First-principles data

Crystal	System	Functional	Remark	Result
aqueous conversion of [Sr(C4H4O6)(H2O)6] (dodecahedral, singlet, ligand bound by 2 carboxyl O, protonated at alcohol O ×2) to [Sr(C4H4O6)(H2O)5] (dodecahedral, singlet, ligand bound by 2 alcohol OH and 1 carboxyl O, protonated at coordinated alcohol O ×2)	balanced by liquid water; ligand, in any protonation state: L-tartrate	r2SCAN-D4/SMD//B3LYP-D4 with no outer waters	not checked against measurements	standard-state Gibbs free energy change (25 °C) -1.1 kJ/mol
short-circuited Mo(110)/wurtzite Al0.67Sc0.33N(0001)/Mo(110) capacitor	8 cation planes thick, ordered alloy with zigzag chains of the rarer cation, at +1% biaxial strain, bcc Mo strained to fit the film, abrupt single-domain model, planes counted from the interface that the polarization points away from	r2SCAN+rVV10	not checked against measurements	layer-averaged cation Bader charge (cation layer 7) 2.22 e; layer-averaged cation Bader charge (cation layer 8) 2.05 e